formula, symmetry, system, functional, remark, ionization potential [eV], lab value
KGeNO, "Pca21, No. 29", "(100) surface, 14.4 Å film", GAM, -, 4.55, -
LiBaGaP2, "C2/m, No. 12", "(001) surface, 8.3 Å film", DFT-PBEsol, -, 3.21, -
chalcopyrite GaAlAs2, -, "(110) surface, 14.0 Å film", mBEEF, -, 5.58, -
CsNaHgTe2, "I-4m2, No. 119", "(100) surface, 9.5 Å film", MGGAC, -, 4.59, -
K2HgGeSe4, "I-42m, No. 121", "(100) surface, 4.0 Å film", DFT-HSE06, -, 5.83, -
Bi2AsS2, "C2/m, No. 12", "(010) surface, 6.1 Å film", HISS, -, 5.55, -
SrCaGe, "P4/nmm, No. 129", "(100) surface, 12.2 Å film", DFT-r2SCAN, -, 2.88, -
β-lead(IV) oxide, -, "(100) surface, 12.5 Å film", N12, -, 7.59, -
CuAlSTe, "Cc, No. 9", "(010) surface, 11.9 Å film", HSE03, -, 5.75, -
Pb4CdS3Se2, R3m, "(11-20) surface, 4.2 Å film", DFT-r2SCAN, -, 5.08, -
cadmium(II) sulfide, "R3m, No. 160", "(11-20) surface, 8.2 Å film", DFT-HSE06, -, 6.70, CdS (phase not stated): ionisation energy 7.26 eV (photothreshold)
tungsten dioxydichloride, -, "sulfur-for-chlorine substitution in a sheet, 25% S", DFT-PBEsol, doubtful, 7.09, -